r2SCAN gives rock-salt MgSe (Fm-3m) a volume of 20.4 Å³ per atom. PBE+D3(BJ) gives a freestanding sheet of InTe (indium monotelluride) (2L, θ = 180°, Te atop Te) a calculated band gap of 1.20 eV.